Simulation summary

## a-InGaZnO₄ model prepared by cooling at 270 K/ps, O atom (bonded to 2 In, 1 Ga and 1 Zn; 3.93 Å from the defect) at interstitial H (charge -1; as H on metal; nearest metals Zn at 1.6 Å, In at 1.8 Å, Zn at 3.0 Å, Ga at 3.2 Å and In at 3.3 Å)
HSE06 on r2SCAN geometries results
remark: such values missed their lab check; a learned potential made the glass; usually not the lowest form at this charge; includes a lasting rearrangement of the glass; the sign means little, as η is near 1
¹⁷O C_Q: 3.19 MHz